Simulation summary

formula; symmetry; case; method; remark; result; measured
cubic BiScLa2O6; Fm-3m, #225; -; r2SCAN; -; formation enthalpy -2.71 eV atom⁻¹; -
Cd3B2Ge3C2; P-6m2; -; r2SCAN; -; cell volume per atom 15.6 Å³ per atom; -
rhombohedral SnCdS3; R32, #155; -; LDA; doubtful: it includes the strain energy of another functional's geometry; formation enthalpy -0.49 eV atom⁻¹; -
B3 aluminum phosphide; -; +1% biaxial (110) strain at constant perpendicular cell length; GW (G0W0 from PBE); -; calculated E_g (direct) 3.885 eV; unstrained AlP (F-43m): smallest direct gap 3.55 eV (300 K)
trigonal InScGaN3; P3m1, #156; -; LDA; -; hole eff. mass (directional harmonic avg.) 0.647 mₑ; -
trigonal TaPbAsO6; P312, #149; -; PBE; -; formation enthalpy -1.87 eV atom⁻¹; -
tetragonal TiHf4GeSi2O16; P-4m2, #115; -; LDA; -; formation enthalpy -3.47 eV atom⁻¹; -
orthorhombic W2Ta; Fmmm, #69; [100] axis strained uniaxially by +1%; EAM (force field); -; cell volume per atom 16.5 Å³ per atom; -